titanium trichloride in C2/m, No. 12 / r2SCAN+rVV10 / formation energy: -1.95 eV per atom; vs measured: TiCl3 (BiI3 type, R-3): formation enthalpy -1.87 eV/atom (298 K)
CuBeAs in P4/nmm, No. 129 / r2SCAN / formation energy: -0.04 eV per atom